Computed values

SiH₄/fluorinated rutile-SnO₂(110) (F_t 4.7 nm⁻², F_br 4.7 nm⁻²), molecular adsorption, coverage 0.78 nm⁻² by r2SCAN+rVV10 (remark: at best metastable, as a reacted form is lower in r2SCAN+rVV10) -> minimum nonbonded Si(ads)···F(surf) distance 3.04 Å, largest change in d(Si–H) from the free to the adsorbed molecule 0.005 Å
beta-Si₃N₄, complex formed by a phosphorus atom occupying a silicon lattice site and interstitial oxygen (P(Si)–Oᵢ), charge 0, spin 1/2, about Cs symmetry, nucleus: N with 3 Si at 1.74 to 1.75 Å, 2.8 Å from the atom with the most spin, mean of 2 alike by hybrid DFT (HSE06) -> p-projected spin magnetization within the atom's PAW sphere 0.045 electrons
amorphous Al₂O₃ film surface with an areal OH density of 7.2/nm², reaction GaMe3 → GaMe2* + Me* (GaMe3 = trimethylgallium), 1.11 nm² supercell by r2SCAN+rVV10 (remark: not checked against measurements; one patch of a glass that a learned potential made; other bonds change too; the slab has a lower form) -> reaction energy with the products still adsorbed, referenced to the separated reactants -0.67 eV
one Sb atom on free-standing pristine monolayer 1H-MoSe2, where it lands, in a periodic sheet of 81 atoms by HSE06+rVV10 on r2SCAN+rVV10 geometries -> highest occupied eigenvalue aligned to the electrostatic vacuum potential on the atom's side -5.54 eV, LUMO energy relative to the vacuum level on the atom's side -3.85 eV